Calculated properties

AlN (aluminium nitride) [P63mc, #186], N-site P at an a+c mixed threading dislocation (TMD), Burgers vector 1/3⟨11-23⟩, line along [0001], glide plane (1-100), lowest core structure found, one defect per 10.0 Å of line by r2SCAN meta-GGA => distance from P to its nearest atom (at the core, charge 0) 2.29 Å, Löwdin charge of P (at the core, charge 0) -0.45 e, distance of its best site from the core's centre (charge 0) 3.7 Å, excess Voronoi volume of its best site in the clean core (charge 0) 17.2 %